monoclinic AlZn₂CuZr₂ [#12] was studied in GGA-PBEsol, where its crystal density equals 6.99 g/cm3, its E_hull (compound itself excluded from the hull) equals 21 meV/atom and its DOS at the Fermi level equals 0.77 per eV per atom.
Within r²SCAN, orthorhombic Au₄BaK₂ [#71] is found to have a magnetic moment per atom of 0.00 μB/atom.